DFT results

Within r²SCAN, Si at the Σ19 (331)[1-10] symmetric tilt grain boundary in fcc Cu (substituting for Cu 1.1 Å from the boundary plane, one solute atom per 1.11 nm²) (remark: this method missed its lab check) is found to have an E_seg relative to a substitutional site in bulk Cu (negative if bound) of -0.21 eV.